gas-phase ion-pair formation e⁻ + GaCl(NMe2) → GaCl⁻ + NMe2⁺ + e⁻ by PBE0-D3(BJ)//ωB97X-D3(BJ) (remark: not checked against measurements; a ground state's spin is unsure; the ion is taken intact, though it has a lower isomer) → thermochemical threshold energy at 0 K 9.23 eV
tetragonal dinickel boride (Ni2B) [I4/mcm] by RPBE (remark: not checked against measurements) → squared Drude plasma energy (along a) 20.0 eV², squared Drude plasma energy (along c) 28.9 eV²
the reaction RuO4* → RuO3* + O* on Ru(10-15) by rev-vdW-DF2 (remark: this method missed its lab check; it probably has a faster way to split) → activation barrier from the adsorbed reactant 0.10 eV, energy of the transition state relative to the gas-phase reactant -6.46 eV
adsorbate-free Cu(111) surface, ordered monolayer of the thiol C2H6S (R-SH → RS* + ½ H2, R = ethyl), surface density 3.64 molecules per nm², 1 in each cell by r2SCAN+rVV10 on rev-vdW-DF2 geometries (remark: not checked against measurements) → work function of the uncoated surface 4.95 eV
gaseous C2F5, name: pentafluoroethyl radical by r2SCAN-D4//ωB97X-D3(BJ) (remark: this method's mean absolute error is over its lab check's limit) → adiabatic electron affinity 1.63 eV
adsorbed GeH4 on bare Mo(110), coverage 0.89 per nm², reacted: split into GeH (on Mo) and 3 × H (on Mo), 3 Ge-H bonds opened by r2SCAN+rVV10 → nonlocal dispersion term of the adsorption energy -0.32 eV
a free-standing (111) film of 5 cation layers cut from polar orthorhombic (Pca21) Hf0.5Zr0.5O2, polar axis c, Hf and Zr in alternate planes, with 3 H2O taken up on each face per 45 Å² cell by r2SCAN+rVV10 (remark: not checked against measurements) → polar displacement in the film's middle as a share of the bulk's (along the bulk's direction) 75 %, polar displacement of the cations relative to the anions in the film's middle (in-plane magnitude) 0.219 Å, polar displacement of the cations relative to the anions in the film's middle (toward the positive face) 0.060 Å
aqueous [Mn(C2H3O2)(H2O)4]⁺, distorted octahedral, sextet, ligand bound by 2 carboxyl O; ligand, in any protonation state: acetate by ωB97M-V/SMD//B3LYP-D4 with no outer waters → intrinsic atomic orbital charge on Mn 1.46 e, intrinsic atomic orbital charge on the acetate ligand -0.80 e, mean intrinsic atomic orbital charge per water ligand 0.09 e, intrinsic atomic orbital charge on the most positive H 0.437 e, spin population on Mn 4.81
aminated monoclinic HfO2 (001), bearing 3.8 bridging NH2 per nm² and 3.8 bridging OH per nm², etch step *Hf + *OH + HBr(g) → *Hf-Br + H2O(g) (HBr turning OH into H2O), 1.06 nm² surface cell by r2SCAN+rVV10 (remark: not checked against measurements; a lower path may exist; other bonds change too; the surface is metastable, as it has a lower form) → reverse barrier (from the adsorbed products) 1.27 eV, overall barrier (largest rise from any state to a later one, desorption included) 2.31 eV
polar orthorhombic Hf0.5Zr0.5O2 (space group 29) with a cation-site Ti fraction of 6.25%, (001) film, in-plane biaxial strain -3%, a single quasi-random Hf15Zr15Ti2O64 configuration by DFT-LDA (remark: not checked against measurements) → lattice constant a 5.030 Å, lattice constant b 4.827 Å, lattice constant c 5.109 Å
monoclinic calcium diantimonide (CaSb2) [P21/m], at the r2SCAN equilibrium geometry, lattice constants ordered b < a < c by HSE06 hybrid DFT (remark: without dispersion, so weakly bound layers or chains may lie too far apart) → product ρλ of resistivity and mean free path (constant mean free path, from the conductivity's mean over directions) 87.4 ×10⁻¹⁶ Ω m²
silicon (Si), Hf interstitial, charge +1, spin 3/2, about Td symmetry, nucleus: Si with 4 Si at 2.35 to 2.36 Å, 6.1 Å from the atom with the most spin, mean of 24 alike by HSE06 hybrid DFT → net spin on the atom (in its Voronoi cell) 0.011 electrons, net s spin on the atom (in its PAW sphere) 0.001 electrons, net p spin on the atom (in its PAW sphere) 0.002 electrons
amorphous Ga-Zn mixed oxide with a molar Ga-to-Zn ratio of 2:1, 12 O atoms (those within 4 Å of the defect) at interstitial H (charge -1; as H on metal; nearest metals Ga at 1.6 Å, Ga at 2.1 Å, Ga at 2.9 Å, Zn at 3.1 Å and Zn at 3.2 Å) by r2SCAN meta-GGA (remark: not checked against measurements; a learned potential made the glass; usually not the lowest form at this charge; includes a lasting rearrangement of the glass; without the cell's charged background, about 0.2 eV higher per unit of positive charge) → mean initial-state O 1s binding-energy shift (relative to the same atoms without the defect) -0.14 eV
the gas-phase reaction LaCp2(OtBu) → LaCp2 + OtBu by ωB97M-V//PBE0-D3(BJ) (remark: not checked against measurements) → bond dissociation enthalpy at 298 K 487.2 kJ/mol, Gibbs energy of reaction at 298 K and 1 bar 444 kJ/mol, Gibbs energy of reaction at 500 K and 1 bar 411 kJ/mol, Gibbs energy of reaction at 700 K and 1 bar 378 kJ/mol
alpha-Al2O3 [R-3c], Ca on Al's site, net spin 3 μB at charge +2 and 2 μB at charge +1 by DD-r2SCAN (remark: the spin is unsure; such values missed their lab check) → emission width at 0 K (electron capture at charge +2) 0.77 eV
the gas-phase dissociation PH2(OH) → PH(OH) + H by B2GP-PLYP-D3(BJ)//ωB97X-D3(BJ) (remark: not checked against measurements) → bond dissociation energy at 0 K 3.15 eV
low quartz (silica), N on the O site, charge +1, C1 symmetry, local vibrational mode: the only one, an asymmetric Si-N-Si stretch, in a phonon gap by RPBE at r2SCAN's lattice (remark: its lab check passed, but had no case like this; may lie within the host's longitudinal optical band) → harmonic wavenumber 920 cm-1
aqueous cleavage of the Zn-O bond of Zn(OH)(H2O)2-OZn(OH)(H2O)2 (a cluster model of an oxide of In, Ga, Zn or Sn, such as IGZO or ITO) by two HF, 3 additional explicit water molecules, 1 M preassociated etchant, incoming ligand binds to the metal first by ωB97M-V/C-PCM//B3LYP-D4 (remark: this method missed its lab check; includes the metal's uptake of water; the metal may hold too few waters; forms with a further bridge, which can be much lower, were left out) → Gibbs energy of the product complex relative to the separated reactants (25 °C) -56.0 kJ/mol
third transition state (TS3) in the mechanism by which HBr breaks the In–As bond of In(OH)2(H2O)-AsH2 (a cluster representing InAs) in water, 3 further explicit waters, etchant at 1 mol/L, its parts already together, a path on which the metal first binds the new group; at this point: In-As breaks by ωB97M-V/SMD//B3LYP-D4 → In-As Wiberg bond order (bond to the leaving group) 0.19, intrinsic atomic orbital charge on the central In 1.38 e, intrinsic atomic orbital charge on the leaving As 0.17 e
HfSiO4 glass, reaction Si-O + H2 → Si-H + H-O of one molecule with one Si-O bond, one site picked for a low-lying product, d(Si–O) = 1.6 Å, ∠Si–O–Si = 130°, attacked Si bound to 4 O, leaving O to 2 Si by PBE0-D3(BJ) on r2SCAN+rVV10 geometries (remark: the same calculation in r2SCAN+rVV10 missed its lab check on reaction energies; a learned potential made the glass; the search is unsure in glasses with a metal; the attacked bond doesn't fully break) → reaction energy (from the free gas and the empty glass, negative if favourable) 0.06 eV
an isolated pair of neutral Cr and Mn atoms, lowest electronic state found, relative to the separate atoms by scalar-relativistic CCSD(T) (remark: not checked against measurements) → interaction energy (1.2 Å apart) 15.21 eV, interaction energy (1.5 Å apart) 2.844 eV, interaction energy (1.6 Å apart) 2.127 eV, interaction energy (1.8 Å apart) 1.125 eV, interaction energy (2 Å apart) 0.455 eV, interaction energy (2.2 Å apart) -0.012 eV
the aqueous cleavage of the Si-H bond of Si(GeH3)2(OH)-H (a cluster model of SiGe) by water, 3 further explicit waters, in pure water, associative path by ωB97M-V/C-PCM//B3LYP-D4 (remark: this method missed its lab check) → Gibbs energy of the reactant complex relative to the separated reactants (25 °C) 17.7 kJ/mol, Gibbs energy of the intermediate relative to the separated reactants (adduct, 25 °C) 96.1 kJ/mol, Gibbs energy of the second transition state relative to the separated reactants (Si-H breaks and H transfer, 25 °C) 108.9 kJ/mol, Gibbs energy of the product complex relative to the separated reactants (25 °C) -63.9 kJ/mol
gas-phase dissociation AlMe2(OSiH3) → AlMe2 + SiH3O by CCSD(T)//ωB97X-D3(BJ) (remark: not checked against measurements) → bond dissociation energy at 0 K 6.01 eV
gas-phase dissociative ionization e⁻ + YEtCl2 → YCl2⁺ + C2H5 + 2 e⁻ by PBE0-D3(BJ)//ωB97X-D3(BJ) (remark: not checked against measurements) → thermochemical threshold energy at 0 K 9.28 eV